DFT results

With r²SCAN+rVV10, we obtain for La5AgS8 (I-4) a net spin moment of 0.0 μB/atom.
Calculations on RbIn3As2Te2 (I-4m2) with r²SCAN+rVV10 yield a theoretical minimum direct band gap of 0.58 eV.
With r²SCAN+U, we obtain for LiGd7Cu15TaO32 (P1) a mean atomic volume of 11 A^3/atom.
Calculations on RhIrGe (Pnma) with r²SCAN yield a D_calc of 14.40 g/cc, a decomposition energy ΔEd (compound minus competing phases) of 81 meV atom⁻¹, an atomization energy per atom of 5.77 eV/atom and a DOS at EF of 0.57 per eV per atom.
Calculations on MgAl2As2 (P63/mmc) with r²SCAN yield an E_form of -0.5 eV/atom.
Calculations on B25C6N25 (P-6m2) with HSE06 yield an E_form of -1.2 eV/atom.
Calculations on CsThIr4Si4 (P4/mmm) with r²SCAN+rVV10 yield an E_form of -0.8 eV/atom.
Calculations on BiSeO4 (P-1) with HSE06+D3 yield a net spin moment of 0.0 μB/atom.